{"formula": "SiH3/Si-terminated CoSi2(111) with an Cl precoverage of 9.9 nm⁻²", "case": "1.12 nm² cell", "xc": "rev-vdW-DF2", "remark": "the surface itself rearranges; the layer rearranges into a lower form than its reference; an adsorbed state may be short-lived; the layer has a lower arrangement that the search missed; may include a further rebuilding of the surface", "q_ads (Bader) [e]": 0.22, "ΔΦ (after minus before adsorption) [eV]": -0.08, "upper end of the adsorbate's harmonic vibrational spectrum [1/cm]": 2209}
{"formula": "Ru(CO)4 adsorbed on Ru(0001) precovered with 7.9 NH per nm²", "case": "1.02 nm² cell", "xc": "rev-vdW-DF2", "remark": "a ligand is bound by another atom than usual; the layer rearranges into a higher form than its reference, and a lower one may exist", "q_ads (Bader) [e]": -1.54, "ΔΦ (after minus before adsorption) [eV]": 1.37, "upper end of the adsorbate's harmonic vibrational spectrum [1/cm]": 1938}